Within DFT-PBEsol, a (112̄0) surface slab of AlB₂ (around 8 angstroms thick, outermost aluminum swapped out for cadmium) is found to have a mean nearest-neighbour (NN) spacing of 1.916 Å, a distance between the outermost atomic planes of 7.508 Å and a substituent–host NN distance in the slab of 2.545 Å.
A (100)-oriented surface of YPtAg₂ [I4/mmm] (film 6.0 angstroms in thickness) was studied in DFT-r2SCAN, where its mean nearest-neighbour (NN) spacing equals 2.854 Å, its slab thickness between the outermost nuclei equals 4.136 Å and its shortest interatomic distance d_min equals 2.800 Å.
A (100)-oriented surface of ordered Ga₀.₂Al₀.₈N [I4̄] (film 10.4 angstroms in thickness) was studied in DFT-HSE06, where its mean nearest-neighbour (NN) spacing equals 1.862 Å, its slab thickness between the outermost nuclei equals 9.882 Å and its shortest interatomic distance d_min equals 1.811 Å.
A (100)-oriented surface of BaSrZnP₂ [Cmc2₁] (film 8.5 angstroms in thickness) was studied in DFT-r2SCAN, where its mean nearest-neighbour (NN) spacing equals 2.612 Å, its slab thickness between the outermost nuclei equals 6.635 Å and its shortest interatomic distance d_min equals 2.316 Å.
A (101)-oriented surface of BaNiAuP [P4/nmm] (film 11.0 angstroms in thickness) was studied in DFT-r2SCAN, where its mean nearest-neighbour (NN) spacing equals 2.569 Å, its slab thickness between the outermost nuclei equals 9.955 Å and its shortest interatomic distance d_min equals 2.152 Å.
A (100) surface slab of Fe₃Pt (around 7 angstroms thick, outermost iron swapped out for manganese) was studied in DFT-PBEsol, where its mean nearest-neighbour (NN) spacing equals 2.486 Å, its distance between the outermost atomic planes equals 6.048 Å and its substituent–host NN distance in the slab equals 2.480 Å.
Within DFT-r2SCAN, a (112̄0)-oriented surface of Ba₂NiZn [R3m] (film 8.7 angstroms in thickness) is found to have a mean nearest-neighbour (NN) spacing of 2.744 Å, a slab thickness between the outermost nuclei of 6.801 Å and a shortest interatomic distance d_min of 2.347 Å.
The (100) surface of Ni4Cu3Al [I4/mmm] (5.4 Å film) was studied in DFT-r2SCAN, where its mean nearest-neighbour (NN) spacing equals 2.421 Å, its slab thickness between the outermost nuclei equals 3.766 Å and its shortest interatomic distance d_min equals 2.383 Å.
A (112̄0)-oriented surface of CdAlSbS [R3m] (film 6.4 angstroms in thickness) was studied in DFT-HSE06, where its mean nearest-neighbour (NN) spacing equals 2.420 Å, its slab thickness between the outermost nuclei equals 4.924 Å and its shortest interatomic distance d_min equals 2.210 Å.
Within DFT-r2SCAN, a (100)-oriented surface of Sc₂Pt₂Ga [Immm] (film 8.5 angstroms in thickness) is found to have a mean nearest-neighbour (NN) spacing of 2.617 Å, a slab thickness between the outermost nuclei of 6.710 Å and a shortest interatomic distance d_min of 2.517 Å.
Within DFT-r2SCAN, a (101̄0)-oriented surface of MgSc₃In₂ [P3̄m1] (film 4.3 angstroms in thickness) is found to have a mean nearest-neighbour (NN) spacing of 2.974 Å, a slab thickness between the outermost nuclei of 3.485 Å and a shortest interatomic distance d_min of 2.930 Å.
A (101̄1)-oriented surface of Hf₁₀Ga₆N [P3̄1m] (film 8.7 angstroms in thickness) was studied in DFT-r2SCAN, where its mean nearest-neighbour (NN) spacing equals 2.527 Å, its slab thickness between the outermost nuclei equals 7.847 Å and its shortest interatomic distance d_min equals 2.116 Å.
Within DFT-PBEsol, the (11-20) surface of NiCu3 [R-3m] (5.0 Å film) is found to have a mean nearest-neighbour (NN) spacing of 2.408 Å, a slab thickness between the outermost nuclei of 3.628 Å and a shortest interatomic distance d_min of 2.353 Å.
Within DFT-r2SCAN, the (111) surface of YbPb3 [Pm-3m] (8.3 Å film) is found to have a mean nearest-neighbour (NN) spacing of 3.353 Å.
Within DFT-r2SCAN, a (101̄0)-oriented surface of La₃Rh₂NiSn₃ [P6̄2m] (film 12.9 angstroms in thickness) is found to have a mean nearest-neighbour (NN) spacing of 2.819 Å, a slab thickness between the outermost nuclei of 11.60 Å and a shortest interatomic distance d_min of 2.695 Å.
The (10-10) surface of Sc6RhAs2 [P-62m] (12.7 Å film) was studied in DFT-r2SCAN, where its mean nearest-neighbour (NN) spacing equals 2.726 Å, its slab thickness between the outermost nuclei equals 11.12 Å and its shortest interatomic distance d_min equals 2.571 Å.